Relaxed structures from a DFT study of As on Si's site next to Mg on Si's site in SiC (P63mc)

They can include metastable forms and reference structures, such as a clean host or a free molecule. Learned potentials proposed many of the starting structures, and made any amorphous part.

A periodic cell (AsC200MgSi198, net moment 1 μB), relaxed in DD-r2SCAN (15.1% exact exchange):
400
Lattice="15.3472 0 0 -7.6736 13.291 0 0 0 20.0951" pbc="T T T"
Si 0 0.001 -0.001
Si 3.069 0.001 -0.001
Si 6.139 0.001 -0.001
Si 9.209 0.001 -0.001
Si 12.277 0.001 -0.001
Si -1.536 2.659 0
Si 1.534 2.659 -0.001
Si 4.604 2.659 -0.001
Si 7.674 2.659 0
Si 10.743 2.659 -0.001
Si -3.07 5.316 -0.001
Si -0.001 5.317 -0.001
Si 6.139 5.317 -0.002
Si 9.208 5.316 -0.001
Si -4.604 7.973 0
Si -1.535 7.974 -0.001
Si 7.673 7.974 -0.001
Si -6.139 10.633 -0.001
Si -3.07 10.633 -0.001
C -0.001 0 1.883
C 3.069 0 1.882
C 6.139 0 1.882
C 9.209 0 1.882
C 12.276 0.001 1.882
C -1.536 2.659 1.883
C 1.534 2.659 1.882
C 4.604 2.659 1.882
C 7.674 2.659 1.883
C 10.742 2.658 1.883
C -3.07 5.316 1.883
C -0.001 5.318 1.882
C 3.069 5.319 1.88
C 6.139 5.317 1.881
C 9.208 5.316 1.883
C -4.605 7.974 1.884
C -1.535 7.974 1.882
C 1.534 7.975 1.882
C 4.603 7.975 1.881
C 7.673 7.974 1.882
C -6.14 10.633 1.883
C -3.07 10.632 1.883
C 0.001 10.632 1.88
C 3.069 10.633 1.882
C 6.137 10.632 1.88
Si -0.001 1.774 2.509
Si 3.068 1.772 2.509
Si 6.139 1.773 2.508
Si 9.208 1.772 2.511
Si 12.277 1.773 2.511
Si -1.535 4.431 2.511
Si 1.534 4.433 2.507
Si 4.603 4.433 2.506
Si 7.673 4.431 2.51
Si 10.743 4.43 2.511
Si -3.069 7.088 2.511
Si 0 7.089 2.51
Si 3.069 7.089 2.509
Si 6.137 7.089 2.509
Si 9.208 7.088 2.51
Si -4.604 9.746 2.509
Si -1.533 9.746 2.507
Si 1.535 9.747 2.509
Si 4.603 9.747 2.509
Si 7.672 9.746 2.507
Si -6.138 12.406 2.51
Si -3.071 12.406 2.509
Si 0.001 12.404 2.507
Si 3.069 12.405 2.51
Si 6.137 12.405 2.507
C -0.001 1.774 4.397
C 3.068 1.773 4.398
C 6.138 1.773 4.397
C 9.207 1.772 4.401
C 12.277 1.772 4.401
C -1.535 4.431 4.401
C 1.534 4.436 4.394
C 4.603 4.436 4.394
C 7.672 4.431 4.401
C 10.742 4.43 4.402
C -3.069 7.088 4.401
C 0 7.089 4.399
C 3.069 7.091 4.399
C 6.137 7.089 4.399
C 9.207 7.088 4.401
C -4.605 9.746 4.399
C -1.531 9.745 4.394
C 1.535 9.747 4.399
C 4.602 9.746 4.399
C 7.67 9.745 4.396
C -6.139 12.405 4.401
C -3.071 12.405 4.398
C 0.003 12.402 4.394
C 3.069 12.405 4.399
C 6.135 12.404 4.394
Si 3.069 0.002 5.027
Si 9.208 -0.001 5.019
Si 12.276 0 5.02
Si 15.342 0.001 5.013
Si -1.534 2.659 5.023
Si 1.534 2.665 5.015
Si 4.602 2.665 5.008
Si 7.672 2.658 5.02
Si 10.742 2.658 5.022
Si -3.069 5.316 5.022
Si 0 5.318 5.021
Si 3.067 5.319 5.019
Si 6.137 5.317 5.018
Si 9.207 5.315 5.021
Si -4.603 7.974 5.019
Si -1.533 7.974 5.02
Si 1.534 7.975 5.02
Si 4.602 7.975 5.02
Si 7.67 7.973 5.015
Si -3.064 10.63 5.013
Si 0.001 10.631 5.019
Si 3.068 10.633 5.02
Si 6.135 10.633 5.015
Si 9.204 10.631 5.011
Si -1.531 13.288 5.008
C 3.064 0 6.924
C 12.274 0 6.904
C -1.535 2.659 6.907
C 1.533 2.673 6.886
C 4.602 2.673 6.885
C 7.671 2.658 6.906
C 10.741 2.658 6.907
C -3.07 5.316 6.907
C -0.001 5.32 6.903
C 3.068 5.321 6.903
C 6.136 5.319 6.903
C 9.206 5.315 6.907
C -4.603 7.972 6.906
C -1.533 7.973 6.903
C 1.535 7.976 6.905
C 4.603 7.976 6.905
C 7.669 7.971 6.902
C -3.059 10.626 6.888
C 0.001 10.631 6.904
C 3.068 10.633 6.905
C 6.134 10.632 6.902
C 9.199 10.627 6.894
C -1.525 13.284 6.886
C 1.535 13.289 6.903
C 7.663 13.289 6.886
Si 1.506 0.91 7.541
Si 4.622 0.9 7.487
Si 7.675 0.884 7.529
Si 10.741 0.885 7.533
Si 13.808 0.886 7.535
Si 0 3.55 7.538
Si 3.063 3.547 7.528
Si 6.136 3.548 7.529
Si 9.207 3.542 7.535
Si 12.277 3.543 7.535
Si -1.534 6.202 7.535
Si 1.533 6.204 7.534
Si 4.601 6.204 7.533
Si 7.67 6.199 7.53
Si 10.743 6.198 7.533
Si -3.064 8.858 7.536
Si 0 8.859 7.534
Si 3.067 8.861 7.533
Si 6.135 8.86 7.531
Si 9.204 8.852 7.51
Si -4.599 11.493 7.517
Si -1.535 11.516 7.526
Si 1.534 11.518 7.533
Si 4.6 11.521 7.531
Si 7.669 11.526 7.502
C 4.834 1.022 9.333
C -4.568 11.35 9.345
C 7.691 0.885 9.423
C 10.735 0.885 9.424
C 13.777 0.884 9.425
C 1.379 0.993 9.35
C 9.206 3.542 9.425
C 12.271 3.544 9.425
C -0.018 3.579 9.427
C 3.061 3.552 9.421
C 6.148 3.563 9.422
C -1.537 6.202 9.425
C 1.532 6.208 9.425
C 4.601 6.206 9.425
C 7.671 6.196 9.423
C 10.739 6.194 9.424
C -3.049 8.827 9.429
C 9.189 8.804 9.418
C 0.002 8.858 9.425
C 3.068 8.862 9.425
C 6.136 8.86 9.425
C -1.537 11.51 9.421
C 1.534 11.516 9.425
C 4.601 11.519 9.424
C 7.652 11.534 9.41
Si -0.005 0.049 10.04
Mg 3.053 0.016 10.035
Si 12.265 0.001 10.05
Si -1.537 2.663 10.043
Si 1.507 2.664 10.036
Si 7.673 2.658 10.049
Si 10.741 2.657 10.047
Si -3.067 5.312 10.046
Si -0.007 5.326 10.049
Si 3.063 5.32 10.047
Si 9.206 5.311 10.048
Si -1.526 7.96 10.05
Si 1.535 7.975 10.048
Si 4.597 7.974 10.048
As -6.122 10.622 10.039
Si -3.06 10.597 10.046
Si 0.001 10.626 10.048
Si 3.067 10.63 10.047
Si 4.6 2.706 10.065
Si 6.134 5.326 10.051
Si 7.647 7.95 10.055
Si -4.583 7.952 10.051
Si 6.12 10.628 10.051
Si -1.5 13.268 10.068
Si 1.542 13.284 10.052
C 0.004 0.002 11.93
C -1.536 2.658 11.93
C 1.535 2.661 11.932
C 4.602 2.663 11.94
C 7.671 2.657 11.932
C 10.741 2.657 11.931
C 0 5.32 11.934
C 3.068 5.318 11.932
C 6.137 5.319 11.933
C 9.206 5.315 11.931
C 12.277 5.315 11.931
C -4.604 7.972 11.932
C -1.531 7.972 11.935
C 1.535 7.975 11.932
C 4.603 7.976 11.932
C 7.671 7.973 11.934
C -3.067 10.63 11.935
C 0 10.632 11.932
C 3.07 10.633 11.931
C 6.14 10.634 11.931
C -1.533 13.286 11.941
C 1.535 13.288 11.934
C 4.602 13.29 11.933
C -6.135 10.634 11.966
C 3.085 0.007 12.103
Si 0.005 1.776 12.56
Si 3.066 1.761 12.585
Si 6.135 1.771 12.563
Si 9.207 1.771 12.561
Si 12.279 1.773 12.559
Si -1.533 4.429 12.56
Si 1.533 4.426 12.56
Si 4.601 4.432 12.567
Si 7.671 4.429 12.561
Si 10.743 4.428 12.56
Si -3.064 7.085 12.562
Si 0.002 7.087 12.564
Si 3.067 7.088 12.562
Si 6.134 7.087 12.566
Si 9.208 7.085 12.563
Si -4.581 9.739 12.576
Si -1.534 9.745 12.564
Si 1.534 9.746 12.562
Si 4.601 9.747 12.562
Si 7.659 9.739 12.573
Si -6.117 12.443 12.589
Si -3.082 12.411 12.588
Si 0.001 12.403 12.568
Si 3.07 12.405 12.564
Si 6.144 12.412 12.56
C 12.278 1.772 14.45
C 10.743 4.43 14.45
C 0.002 1.772 14.454
C 3.069 1.794 14.48
C 6.136 1.771 14.455
C 9.208 1.772 14.451
C -1.535 4.43 14.45
C 1.533 4.434 14.453
C 4.605 4.434 14.455
C 7.673 4.43 14.451
C -3.07 7.088 14.451
C 0.001 7.089 14.453
C 3.07 7.09 14.451
C 6.139 7.089 14.453
C 9.208 7.088 14.451
C -4.604 9.748 14.458
C -1.532 9.744 14.454
C 1.536 9.747 14.451
C 4.605 9.747 14.451
C 7.673 9.745 14.454
C -6.153 12.396 14.477
C -3.05 12.393 14.481
C 0.004 12.404 14.455
C 3.07 12.405 14.452
C 6.137 12.406 14.451
Si 3.073 0.003 15.065
Si 9.209 0 15.073
Si 12.278 0.001 15.071
Si 15.344 0 15.081
Si -1.533 2.658 15.072
Si 1.536 2.663 15.081
Si 4.602 2.663 15.082
Si 7.671 2.657 15.072
Si 10.743 2.658 15.071
Si -3.069 5.315 15.071
Si 0 5.317 15.072
Si 3.068 5.317 15.073
Si 6.138 5.316 15.074
Si 9.208 5.315 15.072
Si -4.604 7.973 15.075
Si -1.533 7.974 15.073
Si 1.535 7.975 15.073
Si 4.603 7.975 15.073
Si 7.674 7.972 15.075
Si -6.141 10.634 15.084
Si -3.062 10.633 15.085
Si 0.001 10.632 15.074
Si 3.069 10.633 15.072
Si 6.137 10.636 15.073
Si -1.531 13.288 15.083
C 3.07 0 16.958
C 6.143 0.002 16.965
C 9.209 0.001 16.957
C 12.278 0.001 16.956
C 15.344 0.002 16.963
C -1.536 2.659 16.956
C 1.531 2.661 16.964
C 4.608 2.661 16.964
C 7.674 2.659 16.957
C 10.743 2.659 16.955
C -3.07 5.316 16.955
C -0.001 5.317 16.956
C 3.069 5.317 16.957
C 6.14 5.317 16.957
C 9.208 5.316 16.955
C -4.604 7.973 16.958
C -1.535 7.974 16.957
C 1.535 7.975 16.956
C 4.604 7.975 16.956
C 7.674 7.975 16.957
C -3.069 10.628 16.966
C 0 10.633 16.957
C 3.07 10.633 16.955
C 6.139 10.633 16.956
C 9.208 10.629 16.963
Si 1.536 0.887 17.585
Si 4.604 0.886 17.586
Si 7.675 0.887 17.587
Si 10.743 0.887 17.584
Si 13.812 0.888 17.587
Si -0.002 3.545 17.587
Si 3.069 3.544 17.586
Si 6.14 3.545 17.587
Si 9.209 3.544 17.583
Si 12.277 3.544 17.583
Si -1.535 6.202 17.584
Si 1.534 6.202 17.584
Si 4.604 6.202 17.584
Si 7.674 6.202 17.584
Si 10.743 6.201 17.584
Si -3.069 8.859 17.588
Si 0 8.86 17.584
Si 3.069 8.861 17.584
Si 6.139 8.861 17.584
Si 9.209 8.859 17.588
Si -4.603 11.521 17.586
Si -1.534 11.519 17.587
Si 1.535 11.52 17.584
Si 4.604 11.52 17.583
Si 7.674 11.52 17.587
C 1.534 0.887 19.475
C 4.604 0.886 19.476
C 7.675 0.887 19.476
C 10.743 0.887 19.473
C 13.811 0.887 19.476
C -0.002 3.545 19.476
C 3.069 3.545 19.475
C 6.14 3.545 19.476
C 9.209 3.545 19.474
C 12.277 3.545 19.474
C -1.536 6.202 19.473
C 1.534 6.203 19.473
C 4.604 6.203 19.473
C 7.674 6.203 19.473
C 10.743 6.202 19.474
C -3.07 8.859 19.477
C -0.001 8.86 19.473
C 3.069 8.861 19.473
C 6.139 8.861 19.473
C 9.208 8.86 19.476
C -4.604 11.519 19.476
C -1.534 11.519 19.476
C 1.535 11.519 19.473
C 4.604 11.52 19.473
C 7.673 11.519 19.475
Si 3.069 5.317 20.092
Si 1.534 7.975 20.093
Si 4.604 7.975 20.093
Si 0 10.633 20.093
Si 3.069 10.633 20.093
Si 6.138 10.633 20.093

A periodic cell (AsC200MgSi198, charge -1), relaxed in DD-r2SCAN (15.1% exact exchange):
400
Lattice="15.3472 0 0 -7.6736 13.291 0 0 0 20.0951" pbc="T T T"
Si 0 0.001 0
Si 3.069 0.001 0
Si 6.138 0.001 0
Si 9.208 0.001 -0.001
Si 12.277 0.001 -0.001
Si -1.536 2.659 0.001
Si 1.534 2.659 0
Si 4.604 2.658 0
Si 7.674 2.659 0.001
Si 10.743 2.659 0
Si -3.07 5.316 0
Si -0.001 5.317 -0.001
Si 6.139 5.316 -0.001
Si 9.208 5.316 0
Si -4.604 7.974 0.001
Si -1.535 7.974 -0.001
Si 1.534 7.975 -0.002
Si 7.674 7.974 -0.001
Si -6.139 10.633 0
Si -3.07 10.633 0
Si 0 10.633 -0.002
C -0.001 0 1.882
C 3.069 0.001 1.882
C 6.139 0 1.882
C 9.209 0.001 1.881
C 12.276 0.001 1.881
C -1.536 2.659 1.883
C 1.534 2.659 1.882
C 4.604 2.659 1.882
C 7.674 2.659 1.883
C 10.743 2.659 1.883
C -3.07 5.317 1.884
C -0.001 5.318 1.882
C 3.069 5.318 1.879
C 6.139 5.317 1.881
C 9.208 5.317 1.883
C -4.604 7.974 1.884
C -1.535 7.974 1.882
C 1.534 7.975 1.881
C 4.604 7.975 1.881
C 7.673 7.974 1.882
C -6.139 10.633 1.883
C -3.069 10.633 1.883
C 0.001 10.633 1.88
C 3.069 10.633 1.881
C 6.137 10.632 1.88
Si 0 1.774 2.512
Si 3.069 1.772 2.514
Si 6.139 1.773 2.513
Si 9.208 1.772 2.513
Si 12.278 1.773 2.513
Si -1.535 4.431 2.513
Si 1.535 4.432 2.51
Si 4.603 4.432 2.509
Si 7.673 4.43 2.513
Si 10.743 4.43 2.513
Si -3.069 7.089 2.512
Si 0 7.089 2.511
Si 3.069 7.089 2.511
Si 6.138 7.088 2.51
Si 9.208 7.088 2.512
Si -4.604 9.747 2.511
Si -1.534 9.747 2.51
Si 1.534 9.747 2.511
Si 4.603 9.747 2.51
Si 7.672 9.747 2.508
Si -6.138 12.407 2.513
Si -3.071 12.407 2.514
Si 0.001 12.405 2.51
Si 3.069 12.405 2.511
Si 6.137 12.405 2.509
C -0.001 1.774 4.397
C 3.069 1.773 4.399
C 6.139 1.773 4.398
C 9.208 1.772 4.402
C 12.277 1.773 4.402
C -1.535 4.431 4.402
C 1.535 4.435 4.394
C 4.603 4.435 4.394
C 7.673 4.431 4.402
C 10.743 4.431 4.403
C -3.069 7.089 4.402
C 0 7.089 4.399
C 3.069 7.09 4.399
C 6.137 7.089 4.398
C 9.208 7.089 4.402
C -4.605 9.746 4.399
C -1.532 9.745 4.395
C 1.535 9.746 4.399
C 4.602 9.746 4.398
C 7.67 9.745 4.395
C -6.138 12.406 4.4
C -3.07 12.406 4.399
C 0.003 12.403 4.394
C 3.069 12.405 4.399
C 6.135 12.404 4.394
Si 3.07 0.004 5.041
Si 9.207 -0.001 5.023
Si 12.277 -0.001 5.022
Si 15.344 0 5.016
Si -1.533 2.658 5.026
Si 1.536 2.663 5.021
Si 4.603 2.663 5.021
Si 7.671 2.657 5.027
Si 10.742 2.657 5.025
Si -3.068 5.316 5.024
Si 0.002 5.317 5.023
Si 3.069 5.317 5.022
Si 6.136 5.316 5.022
Si 9.207 5.316 5.024
Si -4.603 7.976 5.021
Si -1.533 7.976 5.022
Si 1.534 7.975 5.022
Si 4.602 7.975 5.021
Si 7.67 7.974 5.017
Si -3.065 10.634 5.018
Si 0.001 10.634 5.022
Si 3.068 10.633 5.022
Si 6.135 10.633 5.017
Si 9.204 10.634 5.014
Si -1.532 13.289 5.02
C 3.07 0.004 6.922
C 9.21 -0.001 6.904
C 12.275 -0.001 6.903
C -1.534 2.658 6.908
C 1.534 2.671 6.888
C 4.604 2.671 6.887
C 7.672 2.658 6.909
C 10.743 2.658 6.908
C -3.069 5.317 6.907
C 0 5.32 6.904
C 3.069 5.32 6.904
C 6.138 5.319 6.903
C 9.208 5.316 6.907
C -4.603 7.974 6.907
C -1.533 7.974 6.904
C 1.535 7.975 6.905
C 4.603 7.975 6.905
C 7.669 7.972 6.902
C -3.061 10.628 6.89
C 0.002 10.632 6.904
C 3.068 10.632 6.905
C 6.133 10.631 6.902
C 9.198 10.627 6.894
C -1.524 13.286 6.887
C 7.662 13.288 6.886
Si 1.513 0.903 7.549
Si 4.63 0.903 7.55
Si 7.673 0.882 7.542
Si 10.741 0.884 7.536
Si 13.811 0.884 7.539
Si 0.005 3.547 7.541
Si 3.07 3.541 7.533
Si 6.134 3.545 7.541
Si 9.206 3.542 7.537
Si 12.279 3.543 7.537
Si -1.532 6.203 7.536
Si 1.535 6.202 7.536
Si 4.602 6.201 7.535
Si 7.67 6.199 7.533
Si 10.744 6.2 7.534
Si -3.064 8.864 7.538
Si 0 8.862 7.535
Si 3.068 8.861 7.534
Si 6.135 8.86 7.532
Si 9.204 8.855 7.513
Si -4.601 11.505 7.523
Si -1.536 11.524 7.531
Si 1.533 11.52 7.535
Si 4.6 11.521 7.532
Si 7.669 11.527 7.504
C -4.579 11.347 9.347
C 7.712 0.882 9.429
C 10.743 0.885 9.426
C 13.773 0.881 9.428
C 1.367 0.984 9.353
C 4.782 0.989 9.351
C 3.07 3.546 9.42
C 9.211 3.546 9.426
C 12.275 3.545 9.426
C -0.015 3.578 9.428
C 6.156 3.58 9.428
C -1.534 6.204 9.426
C 1.535 6.206 9.426
C 4.604 6.206 9.425
C 7.675 6.203 9.424
C 10.742 6.197 9.425
C -3.048 8.832 9.43
C 9.187 8.805 9.42
C 0.003 8.861 9.426
C 3.069 8.861 9.425
C 6.135 8.86 9.425
C -1.536 11.521 9.42
C 1.536 11.518 9.425
C 4.6 11.519 9.424
C 7.648 11.533 9.41
Mg 3.082 0.037 10.025
Si 6.144 0.027 10.03
Si 9.217 0.001 10.048
Si 12.266 0.003 10.049
Si -0.005 0.052 10.037
Si -1.533 2.661 10.042
Si 1.516 2.654 10.029
Si 4.627 2.653 10.029
Si 7.672 2.657 10.042
Si 10.743 2.657 10.045
Si -3.065 5.314 10.045
Si -0.004 5.324 10.047
Si 3.069 5.307 10.043
Si 6.141 5.322 10.047
Si 9.207 5.312 10.046
Si -4.582 7.957 10.049
Si -1.525 7.964 10.048
Si 1.535 7.974 10.046
Si 4.597 7.971 10.046
As -6.122 10.624 10.037
Si -3.061 10.612 10.041
Si -0.005 10.637 10.043
Si 3.065 10.632 10.046
Si 7.649 7.95 10.053
Si 6.12 10.628 10.05
C -0.001 0 11.932
C 6.139 0 11.931
C -1.535 2.658 11.931
C 1.535 2.659 11.931
C 4.605 2.66 11.93
C 7.674 2.658 11.931
C 10.743 2.658 11.931
C -3.069 5.316 11.931
C 0.001 5.32 11.934
C 3.07 5.317 11.931
C 6.139 5.32 11.933
C 9.208 5.317 11.931
C -4.604 7.974 11.933
C -1.531 7.973 11.934
C 1.535 7.975 11.932
C 4.603 7.975 11.932
C 7.67 7.973 11.934
C -3.068 10.632 11.933
C 0 10.634 11.931
C 3.069 10.633 11.932
C 6.138 10.633 11.932
C 1.538 13.289 11.934
C 4.601 13.289 11.934
C -6.139 10.632 11.967
C 3.071 0 12.113
Si 0.008 1.774 12.557
Si 3.071 1.756 12.573
Si 6.131 1.769 12.555
Si 9.206 1.771 12.557
Si 12.279 1.772 12.557
Si -1.531 4.429 12.557
Si 1.536 4.423 12.555
Si 4.603 4.421 12.555
Si 7.671 4.427 12.557
Si 10.743 4.429 12.557
Si -3.064 7.087 12.56
Si 0.002 7.087 12.562
Si 3.068 7.085 12.558
Si 6.134 7.084 12.564
Si 9.209 7.086 12.561
Si -4.581 9.743 12.572
Si -1.535 9.75 12.559
Si 1.532 9.748 12.558
Si 4.6 9.746 12.56
Si 7.659 9.739 12.572
Si -6.12 12.443 12.589
Si -3.084 12.42 12.576
Si -0.007 12.41 12.556
Si 3.068 12.406 12.562
Si 6.143 12.412 12.559
C -1.535 4.43 14.45
C 10.743 4.431 14.449
C 0.001 1.771 14.454
C 3.07 1.794 14.477
C 6.137 1.772 14.454
C 9.208 1.772 14.45
C 12.278 1.772 14.45
C 1.533 4.434 14.451
C 4.605 4.434 14.451
C 7.674 4.43 14.45
C -3.07 7.089 14.451
C 0.001 7.089 14.453
C 3.069 7.089 14.45
C 6.138 7.089 14.453
C 9.208 7.089 14.451
C -4.605 9.749 14.458
C -1.533 9.744 14.452
C 1.535 9.747 14.45
C 4.604 9.747 14.451
C 7.672 9.744 14.455
C -6.159 12.393 14.481
C -3.05 12.394 14.478
C 0.003 12.405 14.451
C 3.069 12.404 14.453
C 6.135 12.405 14.452
Si 3.072 0.002 15.056
Si 9.207 0 15.069
Si 12.277 0 15.07
Si 15.343 -0.001 15.08
Si -1.532 2.657 15.069
Si 1.538 2.662 15.077
Si 4.603 2.662 15.077
Si 7.67 2.656 15.069
Si 10.743 2.657 15.069
Si -3.069 5.315 15.069
Si 0.001 5.316 15.069
Si 3.069 5.315 15.068
Si 6.137 5.315 15.07
Si 9.208 5.315 15.069
Si -4.604 7.975 15.073
Si -1.533 7.975 15.071
Si 1.535 7.975 15.07
Si 4.603 7.974 15.071
Si 7.673 7.972 15.073
Si -3.062 10.636 15.081
Si 0 10.635 15.069
Si 3.068 10.633 15.07
Si 6.136 10.635 15.072
Si 9.205 10.634 15.083
Si -1.532 13.289 15.077
C 3.069 0 16.955
C 6.143 0.002 16.963
C 9.209 0.001 16.956
C 12.277 0.001 16.956
C 15.343 0.002 16.964
C -1.536 2.659 16.956
C 1.531 2.661 16.963
C 4.608 2.661 16.963
C 7.675 2.659 16.956
C 10.743 2.659 16.955
C -3.07 5.316 16.955
C -0.001 5.317 16.956
C 3.069 5.317 16.955
C 6.14 5.317 16.956
C 9.209 5.316 16.955
C -4.604 7.973 16.957
C -1.535 7.974 16.956
C 1.535 7.975 16.955
C 4.604 7.975 16.955
C 7.674 7.974 16.957
C -3.069 10.628 16.964
C 0 10.633 16.956
C 3.069 10.633 16.955
C 6.139 10.633 16.956
C 9.208 10.628 16.965
Si 1.536 0.886 17.584
Si 4.603 0.886 17.583
Si 7.674 0.888 17.586
Si 10.742 0.887 17.583
Si 13.811 0.888 17.587
Si -0.001 3.545 17.586
Si 3.069 3.544 17.584
Si 6.14 3.544 17.586
Si 9.208 3.544 17.583
Si 12.277 3.544 17.583
Si -1.535 6.202 17.583
Si 1.534 6.202 17.582
Si 4.604 6.202 17.582
Si 7.673 6.202 17.583
Si 10.743 6.202 17.583
Si -3.069 8.86 17.587
Si 0 8.861 17.582
Si 3.069 8.861 17.583
Si 6.139 8.861 17.583
Si 9.209 8.859 17.588
Si -4.604 11.521 17.584
Si -1.535 11.52 17.585
Si 1.534 11.52 17.582
Si 4.603 11.52 17.583
Si 7.674 11.52 17.586
C 1.534 0.887 19.475
C 4.604 0.886 19.475
C 7.675 0.888 19.476
C 10.743 0.887 19.473
C 13.811 0.888 19.476
C -0.002 3.545 19.476
C 3.069 3.545 19.475
C 6.14 3.545 19.476
C 9.209 3.545 19.473
C 12.277 3.545 19.473
C -1.536 6.202 19.473
C 1.534 6.203 19.472
C 4.604 6.203 19.472
C 7.674 6.202 19.473
C 10.743 6.202 19.474
C -3.07 8.859 19.476
C 0 8.861 19.473
C 3.069 8.861 19.473
C 6.139 8.861 19.473
C 9.208 8.859 19.476
C -4.604 11.519 19.475
C -1.534 11.519 19.475
C 1.535 11.52 19.473
C 4.604 11.52 19.473
C 7.673 11.519 19.475
Si 3.069 5.317 20.093
Si 4.604 7.974 20.093
Si 3.069 10.633 20.093
Si 6.138 10.633 20.093
